Computed values

monoclinic O8 Pb1 Sn3 (#6) / revTPSS / strong optical absorption onset E_onset at 10 μm⁻¹: 2.236 eV / optical reflectance for 589 nm light: 20.00 % / real refractive index (589 nm): 2.538 / Im(ñ) at 589 nm: 0.414 / real refractive index (193 nm): 2.093 / Im(ñ) at 193 nm: 0.563
rhombohedral Cd1 O6 Sc2 Sn1 (#146), [0001] axis strained uniaxially by -0.5% / GGA-PBEsol / strong optical absorption onset E_onset at 10 μm⁻¹: 3.857 eV / optical reflectance for 589 nm light: 15.58 % / real refractive index (589 nm): 2.304 / Im(ñ) at 589 nm: 0.000 / real refractive index (193 nm): 2.013 / Im(ñ) at 193 nm: 1.388
SrPbGeSe4 (Ama2), +3.6% shear strain between [100] and [010] / r²SCAN / strong optical absorption onset E_onset at 10 μm⁻¹: 2.427 eV / optical reflectance for 589 nm light: 29.84 % / real refractive index (589 nm): 3.404 / Im(ñ) at 589 nm: 0.103 / real refractive index (193 nm): 1.783 / Im(ñ) at 193 nm: 1.982
trigonal Al4 As1 Ga2 P5 (#156), under biaxial strain of -4.5% in the (0001) plane, other dimensions fixed / DD-RSH-CAM / strong optical absorption onset E_onset at 10 μm⁻¹: 4.085 eV / optical reflectance for 589 nm light: 24.56 % / real refractive index (589 nm): 2.965 / Im(ñ) at 589 nm: 0.000 / real refractive index (193 nm): 2.301 / Im(ñ) at 193 nm: 3.234